Σ9 (221)[1-10] symmetric tilt boundary in fcc Al | r2SCAN (remark: not checked against measurements) | separation energy 1.55 J m⁻²
Σ55 (756)[11-2] symmetric tilt grain boundary in bcc W | PBEsol (remark: not checked against measurements) | separation energy 5.30 J m⁻²
the bcc Mo(110) / 7.2 O atoms per nm² / hcp Ru(0001) junction, listed from the bottom up, matched at 14:15 surface cells, strained by up to 1.4%, each crystal's close-packed rows turned from the last one's by 11° | RPBE (remark: the same calculation in r2SCAN missed its lab check; an idealized interface) | work of separation W_sep at the weakest plane 1.95 J m⁻²
the Σ17 (530)[001] symmetric tilt grain boundary in fcc Au | PBEsol (remark: not checked against measurements) | separation energy 2.03 J m⁻²
(42-61) twin interface in Ru (hcp) | r2SCAN (remark: not checked against measurements) | separation energy 5.04 J m⁻²
Σ27 (115)[1-10] symmetric tilt grain boundary in CsCl-type RuAl | PBEsol (remark: not checked against measurements) | separation energy 3.95 J m⁻²
Σ5 (310)[001] symmetric tilt grain boundary in rock-salt MgO | r2SCAN (remark: not checked against measurements) | separation energy 1.51 J m⁻²
Σ59 (7-13)[11-2] symmetric tilt grain boundary in CsCl-type IrAl | PBEsol (remark: not checked against measurements) | separation energy 3.66 J m⁻²
CsCl-type NiAl(110)–H–CsCl-type NiAl(110) junction with 6.9 H atoms per nm², listed from the bottom up, close-packed rows parallel | RPBE (remark: the same calculation in r2SCAN missed its lab check; an idealized interface; a lower structure may exist) | work of separation W_sep at the weakest plane 2.23 J m⁻²
Σ3 (112)[1-10] symmetric tilt grain boundary in diamond-cubic Ge | PBEsol (remark: not checked against measurements) | separation energy 1.82 J m⁻²
Σ5 (430)/(100)[001] asymmetric tilt grain boundary in bcc Nb | r2SCAN (remark: not checked against measurements; may depend on the cell's size) | separation energy 3.56 J m⁻²
Σ13(320) symmetric tilt grain boundary about the [001] axis in fcc silver | r2SCAN (remark: not checked against measurements) | separation energy 1.75 J m⁻²
(323) twin boundary in θ-CuAl2 | RPBE (remark: not checked against measurements) | separation energy 1.78 J m⁻²
bcc-Mo(110)/N/bcc-Mo(110) with an interfacial N areal density of 7.1 nm⁻², listed from the bottom up, close-packed rows parallel | r2SCAN (remark: this method missed its lab check; an idealized interface) | work of separation W_sep at the weakest plane 4.11 J m⁻²
Σ9 (221)[1-10] symmetric tilt boundary in fcc Rh | r2SCAN (remark: not checked against measurements) | separation energy 3.84 J m⁻²
(312) twin boundary in MnP-type NiSi | r2SCAN (remark: not checked against measurements; a lower structure may exist) | separation energy 2.79 J m⁻²